| Compound | Space group | Case | Functional | DOS within ~0.4 eV of E_F [states/eV per atom] |
|---|---|---|---|---|
| Y2Ir4CuP3 | P-4m2 | neutral Y vacancy defect, supercell of 40 atoms | r2SCAN-L | 0.332 |